rhombohedral ReKBr₆ in R3̄, no. 148, under biaxial strain of -3% in the (0001) plane by PET-OMat-S (machine-learned potential) → energy relative to the unstrained cell 3.008 meV/atom, mean in-plane stress, positive in tension -0.454 GPa
tetragonal Al₄NiFeRu₂ in P4mm, no. 99 by PET-OMat-S (machine-learned potential) → elastic constant C44 115.0 GPa, Poisson's ratio (Hill average) 0.272, longitudinal speed of sound in a polycrystal 6.536 km/s, transverse speed of sound in a polycrystal 3.660 km/s, elastic Debye temperature 518.5 K
HfVSn3S10 in P3m1 by HSE06+D3(BJ) → net moment 0.07 μB per atom
trigonal PbSbAsO₆ in P312, no. 149, with the lattice vectors of BaSbAsO₆ by LMBJ → calculated band gap 3.90 eV
RuCo4Ni in P3m1 by DFT (LDA) → volume 10.7 Å³ per atom
monoclinic Pt₅Ir in C2/m, no. 12, under an applied pressure of 16 GPa by MS1 → calculated band gap 0.00 eV
Hg2Pb2SnSe5 in I4/mmm, at 4 GPa by DFT (LDA) → density of states within about 0.2 eV of the Fermi level 0.201 states/eV per atom
FeAu9Zn2 in P4/mmm by DFT-PBEsol → energy of formation -0.02 eV per atom
rhombohedral lutetium oxide fluoride in R3̄m, no. 166 by DFT-PBEsol → elastic constant C33 214.6 GPa, elastic constant C44 86.80 GPa, Poisson's ratio (Hill average) 0.306, longitudinal speed of sound in a polycrystal 5.094 km/s, transverse speed of sound in a polycrystal 2.692 km/s, elastic Debye temperature 388.4 K
Hf4Ru5Zn in P4/mmm, at 5 GPa by DFT-PBEsol → volume 15.5 Å³ per atom
monoclinic C₁₀H₄P₂S₂ in P2₁/c, no. 14 by rVV10 → volume 11.9 Å³ per atom
cubic double perovskite strontium aluminum niobate, +3% biaxial (001) strain at constant perpendicular cell length by DFT-r2SCAN (remark: doubtful) → mean electron mass 1.06 electron masses
orthorhombic SnCdPb₂Te₄ in Cmmm, no. 65 by PET-MAD-S 1.6 (machine-learned potential) (remark: without LO-TO splitting) → top optical phonon 120 cm⁻¹
Ge4Sb2S7 in R-3m, -3% uniaxial strain along [1-100], other dimensions held by rev-vdW-DF2 → energy relative to the unstrained cell 7.371 meV/atom, uniaxial stress, positive in tension -3.608 GPa
orthorhombic NiFe₂ in Cmcm, no. 63 by DFT-PBEsol → net moment 1.83 μB per atom
tetragonal ZnAg₄La₅ in P4/mmm, no. 123 by AM05 → density of states within about 0.2 eV of the Fermi level 1.106 states/eV per atom